DFT results

Calculations on Ga$_2$In$_2$As$_3$P strained by +0.1% with golden rule with model ε(q) on k·p from HSE with spin-orbit coupling, exact exchange interpolated by composition yield a log10 of the direct electron Auger coefficient Cn of -29.40 cm⁶/s.